crystal; theory; remark; Hf-Br distance in the transition state (breaking bond) [Å]; magnitude of the transition state's imaginary frequency (rigid slab) [cm-1]; net Bader charge on the adsorbate in the transition state [e]; zero-point correction to the forward barrier [eV]
Hf(NH3)Br4(ads) → Hf(NH3)Br3(ads) + Br(ads) on HfN(100) with mixed Hf/N termination; rev-vdW-DF2; the program warned about an electronic state; 3.65; 44; -1.05; -0.01